Within r2SCAN, a neutral Au vacancy in TiAu4 [I4/m] (Au-rich) is found to have an E_form of 0.73 eV. A neutral Si vacancy in Si2(CN2)N2 [Aea2] (Si-rich) was studied in r2SCAN, where its E_form equals 9.63 eV. Within r2SCAN, a neutral missing oxygen atom (v(O)) in SrAcAl3O7 (strontium actinium aluminum oxide) [Cmm2] (site 2a at 0 0 0.66, O-rich) is found to have an E_form of 6.41 eV. A neutral missing oxygen atom (v(O)) in Ca3SbO6 [R-3] (site 18f at 0.03 0.19 0.4, O-rich) was studied in r2SCAN, where its E_form equals -0.35 eV.